Computed values

HfS2 (space group R-3m), sheet, 3 layers; HSE06+D3; cleavage energy: 0.24 J/m²
Ge1 Si2 (space group P2/m, No. 10); AK13; calculated widest gap near the Fermi level: 1.483 eV; calculated gap between filled and empty levels: 1.483 eV
Co7 Ti5 (space group P-3m1, No. 164); MEAM (force field); volume: 12.6 Å³ per atom
La1 Pd4 Sn2(001) surface (space group P42/mnm, No. 136), 6.3 Å thin film; DFT-r2SCAN; surface energy: 1.26 J/m²
P1 Pd8 Si2 (space group P-1, No. 2), neutral antisite Pd on the Si sublattice (Pd_Si), 33 atoms per supercell; DFT-PBEsol; density of states within about 0.4 eV of the Fermi level: 0.435 states/eV per atom
ordered HfSe1.5Te0.5 (space group C2/m, No. 12); r²SCAN+D3(BJ); density of states within about 0.4 eV of the Fermi level: 0.124 states/eV per atom
Hg2 S4 Si1 (space group I-4, No. 82), Bi incorporated on the Hg sublattice (Bi_Hg) (site 2 of 2), substituted fraction x = 1/10; r²SCAN+D4; calculated widest gap near the Fermi level: 1.446 eV; calculated gap between filled and empty levels: 0.000 eV
Fe1 Ga1 Ge1(010) surface (space group Fddd, No. 70), 6.4 Å thin film; DFT-r2SCAN; density of states within about 0.2 eV of the Fermi level: 0.423 states/eV per atom; spin polarisation near the Fermi level: -34.20 %; largest spin moment on one atom: 2.594 μB
VSn2Se6 (space group C2/m), sheet, 2 layers; DFT (LDA); work function: 5.70 eV
Y5TiN6 (space group C2/m), P substituting for N (site 1 of 2), 1 in 18; DFT-PBEsol; substitution energy: 2.34 eV
Cs1 F6 Na1 Pb1 (space group P312, No. 149), In incorporated on the Pb sublattice (In_Pb), 16.7% In-doped; r²SCAN+rVV10; net spin moment of the cell: 1 μB; largest spin moment on one atom: 0.155 μB
Ba1 N2 Zr1(100) surface (space group P4/nmm, No. 129), 6.2 Å thin film; DFT-HSE06; ionization potential: 3.15 eV
Ru1 Te2 Zr6 (space group P31m, No. 157), neutral Te self-interstitial (Te_i), 27-atom host supercell, chemical potentials taken from the elemental phases; DFT-r2SCAN; formation energy: 2.57 eV
Ag2 In4 Sc1 (space group P4/mmm, No. 123), Cd incorporated on the In sublattice (Cd_In), substituted fraction x = 1/16; DFT-PBEsol; density of states within about 0.4 eV of the Fermi level: 0.369 states/eV per atom
Al3 Cu2 Rh1 (space group P4/mmm, No. 123); MACE-MPA-0 (machine-learned potential) (remark: without LO-TO splitting); highest zone-center phonon frequency: 331 cm⁻¹
H1 Hf1 I1 Te1 (space group R3m, No. 160); r²SCAN+D3(BJ); volume: 22.6 Å³ per atom
As3 Be4 Na1 (space group P4/mmm, No. 123), neutral H in an interstitial position (H_i), 64 atoms per supercell; r²SCAN+D3(BJ) (remark: doubtful: differences from other cells or methods may come from unequal k-meshes, smearings or other settings); largest spin moment on one atom: 0.288 μB
Ba1 Ca1 Zn1(010) surface (space group C2/m, No. 12), 4.4 Å thin film; DFT-r2SCAN; surface energy: 0.47 J/m²
C4 Mo1 Ta1 Zr2 (space group P1, No. 1), neutral H in an interstitial position (H_i), 32 atoms per supercell; DFT-r2SCAN; largest shift of a host atom: 0.294 Å
Fe1 Ta6 V1(100) surface (space group I4/mmm, No. 139), 8.9 Å thin film; DFT-r2SCAN; mean distance to the nearest neighbour: 2.616 Å; distance between the film's outermost nuclei: 6.625 Å; shortest distance between two atoms: 2.452 Å
Cd1 Cl6 Sb1 Tl1 (space group P312, No. 149); DFT-PBEsol; formation energy: -1.00 eV per atom
Co1 Cr1 Pt2 (space group P4/mmm, No. 123); DFT-r2SCAN; density of states within about 0.4 eV of the Fermi level: 0.794 states/eV per atom; spin polarisation near the Fermi level: 21.68 %; largest spin moment on one atom: 3.129 μB
Al1 O3 Si1, (10-10) slab, thickness ≈ 8 Å, indices referred to the ordered cell, Se substituted for the outermost O; DFT-HSE06; electron affinity: 2.26 eV
ordered ZnSn0.5Si0.5As2 (space group P1, No. 1); DFT-r2SCAN; formation energy: -0.23 eV per atom
Co1 Se2 Zr6 (space group P31m, No. 157), neutral Zr-site vacancy (V_Zr) (14-fold site), 27 atoms per supercell; PBEsol+DMFT; largest lasting moment of a d shell in the paramagnet: 0.183 μB; largest instantaneous moment of a d shell: 1.483 μB
ordered InP0.5Sb0.5(100) surface (space group C2, No. 5), 10.9 Å thin film; DFT-r2SCAN; calculated smallest direct gap: 0.992 eV
trigonal BaSi2 (space group P-3m1), neutral K interstitial, 54-atom cell, Si-rich; DFT-r2SCAN (remark: doubtful: the cells may differ in a second way, such as a distortion that only some of them made, so their differences needn't come from the stated change); formation energy: 3.24 eV
Ag1 Pd1 Sr2, (110) slab, roughly 13 Å in thickness, outermost Ag sites occupied by Au; DFT-PBEsol; work function: 2.55 eV
Cd2 Gd1(11-20) surface (space group P6/mmm, No. 191), 7.4 Å thin film; DFT-PBEsol; work function: 3.93 eV
ordered LaSe0.5S0.5Te2 (space group Pm, No. 6); HSE06+D3(BJ); calculated band gap: 0.00 eV
Al1 As2 B2 Sb1 (space group Cm, No. 8); DFT-PBEsol; density of states within about 0.4 eV of the Fermi level: 0.195 states/eV per atom; shear modulus (Hill average): 52.74 GPa; Young's modulus (Hill average): 134.3 GPa; Poisson's ratio (Hill average): 0.274; longitudinal speed of sound in a polycrystal: 5.756 km/s; transverse speed of sound in a polycrystal: 3.213 km/s
Cr1 N2 Ti1 W2(110) surface (space group P4mm, No. 99), 8.4 Å thin film; DFT-PBEsol; surface energy: 2.27 J/m²